r²SCAN+rVV10 gives PdErSb in F-43m, no. 216 a G-modulus of 52 GPa and a Young's modulus of elasticity of 133 GPa. As measured, it has a Young's modulus of 123 GPa (half-Heusler, polycrystal, PEM). r2SCAN meta-GGA predicts that NiBa2O4 in I4/mmm, no. 139 has a G-modulus of 48 GPa and a Young's modulus of elasticity of 123 GPa.